First-principles data

1. scission of surface-bound CH3CHCH2N(CH3)CH3 into surface-bound CH3CHCH2 and N(CH3)2 on the Al termination of θ-CuAl2(001): rev-vdW-DF2 C–N distance in the transition state, breaking bond 2.33 angstrom, TS imaginary mode frequency with a frozen slab (absolute value) 197 cm^-1, Bader charge on the adsorbate in the transition state (net) -0.95 e, change in forward activation energy on including zero-point energy -0.14 eV
2. CH3C(CH2)(CH3)N_ads → CH3C(CH2)CH3_ads + N_ads on silicon-terminated Mo5Si3(110): rev-vdW-DF2 C–N distance in the transition state, breaking bond 2.49 angstrom, TS imaginary mode frequency with a frozen slab (absolute value) 139 cm^-1, Bader charge on the adsorbate in the transition state (net) -1.62 e, change in forward activation energy on including zero-point energy -0.08 eV
3. surface reaction CHNH2_ads → NH2_ads + CH_ads over W(110): rev-vdW-DF2 C–N distance in the transition state, breaking bond 1.90 angstrom, TS imaginary mode frequency with a frozen slab (absolute value) 480 cm^-1, Bader charge on the adsorbate in the transition state (net) -0.94 e, change in forward activation energy on including zero-point energy -0.07 eV
4. surface reaction CH3C(C)(CH3)NH2_ads → CH3C(C)CH3_ads + NH2_ads over Ru(0001): rev-vdW-DF2 C–N distance in the transition state, breaking bond 2.08 angstrom, TS imaginary mode frequency with a frozen slab (absolute value) 484 cm^-1, Bader charge on the adsorbate in the transition state (net) -0.51 e, change in forward activation energy on including zero-point energy -0.12 eV